CaMnFeSi$_2$ (space group I$\bar{4}$m2, #119)
functional: r²SCAN
density: 4.20 g/cm³
energy above competing phases: 61 meV/atom
cohesive energy: 4.26 eV/atom
states at Fermi level: 0.44 per eV per atom

AlFe2Er (space group #194)
functional: r²SCAN
width of the hyperbolic range of photon energy: 0.00 eV
chroma C*: 3
lightness L*: 79
redness a*: 3
yellowness b*: 0.0
least plasma energy over polarisations: 1.48 eV

ScAlGe (space group Cmcm, #63)
functional: r²SCAN, from the optical spectrum
plasma energy of the free electrons: 4.08 eV

Mg$_2$InPN$_4$ (space group Pmn2$_1$, #31)
functional: HSE06+D3
theoretical band gap: 3.5 eV

Co$_2$Se$_2$ICl (space group Pmm2, #25)
functional: r²SCAN+rVV10
remark: the magnetic order is undecided
largest atomic moment: 0.28 μB
magnetisation: 0.00 T
lead of parallel spins over the best other order: -1 meV per magnetic atom

SrTi$_2$O$_5$ (space group C2, #5)
functional: r²SCAN
formation energy: -3.4 eV per atom

cadmium phosphinate (Cd(H$_2$PO$_2$)$_2$) (space group C2/c, #15)
functional: r²SCAN+D4
bulk modulus: 24 GPa

PrPdSb (space group P63/mmc)
functional: r²SCAN
width of the hyperbolic range of photon energy: 0.10 eV
chroma C*: 10
lightness L*: 72.7
redness a*: 5
yellowness b*: 8
least plasma energy over polarisations: 1.19 eV